Simulation summary

With WC, we obtain for double perovskite Cs₂AgAsCl₆ a reciprocal of the direction-averaged inverse hole effective mass of 0.441 mₑ.

Calculations on BaAl₂HfO₆ in P4/mmm with rev-vdW-DF2 yield a reciprocal of the direction-averaged inverse hole effective mass of 2.043 mₑ.

Calculations on Sc₅GaN₆ in C2/m with DFT (PBEsol) (remark: doubtful: the gap is so narrow that the bands may be inverted) yield a reciprocal of the direction-averaged inverse hole effective mass of 0.404 mₑ.

With DFT (PBEsol), we obtain for CuPt-ordered In₀.₅Al₀.₅P a reciprocal of the direction-averaged inverse hole effective mass of 0.247 mₑ.